Compound, Space group, Theory, Result
trigonal Li₂Mg(SeO₃)₂, P3̄, r2SCAN+rVV10 shifted to the HSE06 gap, "optical absorption edge at 1 μm⁻¹ (direct transitions only) 5.77 eV; theoretical E_onset − Eg 0.41 eV; optical absorption edge at 10 μm⁻¹ (direct transitions only) 6.13 eV; linear absorption coefficient (direct transitions, 589 nm) 0.00 per μm; maximum theoretical PV efficiency for a 0.5-micrometer-thick absorber (direct absorption only) 0.0 %"
monoclinic Pb₂InNpCl₈, P2/m, r2SCAN+U, atomic volume 33 Å^3/atom